DFT results

## decomposition of surface-bound CH$_{2}$OH to surface-bound HCHO and hydrogen adatom on Ir(211)
r2SCAN+rVV10//rev-vdW-DF2 results
remark: the same calculation in rev-vdW-DF2 missed its lab check
intrinsic activation energy of the surface step, from the adsorbed reactant: 0.63 eV

## the aqueous cleavage of the Si-O bond of Si(OH)3-OTi(OH)3 (a cluster model of a silicate of Ti) by OH⁻, 3 further explicit waters, etchant at 1 mol/L, associative path
r2SCAN-D4/SMD//B3LYP-D4 results
remark: this method missed its lab check; the metal has fewer neighbors than in many solids, so may react far more easily than its film; the metal may hold too few waters; forms with a further bridge, which can be much lower, were left out
Gibbs free energy barrier at 25 °C (largest rise from the reactants or any preceding minimum): 72.9 kJ mol⁻¹
lg(k/s⁻¹) per bond from Eyring theory at 25 °C and c(etchant) = 1 mol/L: 0.0

## gaseous Si(OH)2
ωB97M-V//PBE0-D3(BJ) results
ground-state spin multiplicity, M = 2S + 1: 1

## (2×1) Si(100) with Cl on every dimer atom, one each, after 5.1 nm⁻² of the Cl is displaced by F, removal of one surface atom as SiF4(g), simulation cell with a 1.18 nm² cross-section parallel to the surface
rev-vdW-DF2//r2SCAN+rVV10 results
remark: not checked against measurements; an upper bound
removal energy at the easiest site found, with any ligands taken from the surface: 3.81 eV

## SiBr$_{3}$Cl(a) → SiBr$_{3}$(a) + Cl(a) on the Si-terminated (10$\bar{1}$2) face of NbSi$_{2}$
r2SCAN+rVV10//rev-vdW-DF2 results
remark: not checked against measurements
reaction energy with each species adsorbed separately: -1.32 eV

## α-aluminum oxide (R$\bar{3}$c, #167), complex formed by Si replacing Al and C replacing O, charge -3, C1 symmetry, local vibrational mode: the highest of 2, shared by the defect's C and Si
r²SCAN results
remark: its lab check passed, but had no case like this
ω$_{harm}$: 1126 cm⁻¹
harmonic LVM frequency ω with ³⁰Si instead of ²⁸Si as the defect Si atom: 1120 cm⁻¹
vibrational frequency in the harmonic approximation with the defect's C labelled as ¹³C rather than ¹²C: 1093 cm⁻¹

## clean W(110) surface, reaction HfCp(NMe2)3 → Hf(C5H5)(NMe2)2* + NMe2* (HfCp(NMe2)3 = (cyclopentadienyl)tris(dimethylamido)hafnium) at a full inhibitor layer of 1-hexyne (bound by BuCCH → C6H9* + ½ H2; 5.4 per nm²), less one molecule per cell,, surface cell area 1.48 nm², p = 10 Pa
transition-state theory on rev-vdW-DF2//r2SCAN+rVV10 results
remark: not checked against measurements; from a constrained structure, not a true saddle; the final products' energy is unknown; with estimated vibrations
log10 of the net rate per site in s⁻¹ at 150 °C, ignoring competing reactions: -74.6
log10 of the net rate per site in s⁻¹ at 250 °C, ignoring competing reactions: -61.7
log10 of the net rate per site in s⁻¹ at 350 °C, ignoring competing reactions: -52.9

## the reaction Al(CH3)3* → Al(CH3)2* + CH3* on Rh(111) precovered with 3.0 CH3 per nm², 1.01 nm² cell
harmonic transition-state theory on rev-vdW-DF2 results
remark: this method missed its lab check on clean surfaces' barriers; the layer rearranges into a higher form than its reference, and a lower one may exist; the search may have missed a lower arrangement of the layer; only an estimate, as no saddle converged; may be too fast, as any rise to the separated fragments isn't counted
log10 k$_{fwd}$ (s⁻¹) at 200 °C: 11.4
log10 k$_{fwd}$ (s⁻¹) at 300 °C: 11.7
log10 k$_{fwd}$ (s⁻¹) at 400 °C: 11.9
log10 γ (reaction probability per gas-phase collision with the surface, no blocking by the layer, 300 °C): 0.0

## clean Co(0001) surface, etch step HF(g) → F (on 3 Co) + H (on 3 Co) (HF breaking its H-F bond), simulation cell with a 0.84 nm² cross-section parallel to the surface
transition-state theory on rev-vdW-DF2//r2SCAN+rVV10 results
remark: not checked against measurements
lg(r/s⁻¹) per free surface site at 25 °C, starting from the gas at a pressure of 1 Torr: 0.2
lg(r/s⁻¹) per free surface site at 250 °C, starting from the gas at a pressure of 1 Torr: 1.6
lg(r/s⁻¹) per free surface site at 600 °C, starting from the gas at a pressure of 1 Torr: 2.6
log10 k (k in s⁻¹) at 25 °C, starting from the adsorbed state: 6.6

## non-crystalline HfO$_{2}$ layer over a non-crystalline SiO$_{2}$ underlayer, Si atom (bonded to 3 O at 1.73 to 1.74 Å; 1.8 Å from the defect's centre; 3.2 Å into the amorphous SiO2 from the interface) at an O vacancy (charge -2; 3.1 Å into the amorphous SiO2 from the interface) in a stack
PBEsol ΔSCF on HSE06 geometries results
remark: atoms' shifts narrowly missed their lab check; one small model of the interface; the frozen core made Si's shifts 12% too large in test molecules
final-state contribution to the Si 2p core-level shift relative to the mean line inside defect-free amorphous SiO$_{2}$: -0.78 eV

## silicon carbide (F$\bar{4}$3m, #216), substitutional As on the Si site at the (111) intrinsic stacking fault, charge state +1
HSE06 on r2SCAN geometries (VASP) results
remark: not checked against measurements; uncertain by about 0.01 eV from the potential step across the fault
dopant segregation energy at the site closest to the fault plane, taken from the side of the polar fault with the lower dopant energy, negative values meaning segregation is favored: 0.142 eV
dopant segregation energy at the most favorable site near the fault, taken from the side of the polar fault with the lower dopant energy, negative values meaning segregation is favored: 0.029 eV

## the gas-phase dissociative ionization e⁻ + Ru(CO)2(N2) → Ru(CO)(N2) + CO⁺ + 2 e⁻
r2SCAN-D4//ωB97X-D3(BJ) results
remark: not checked against measurements
thermochemical threshold at 0 K: 15.81 eV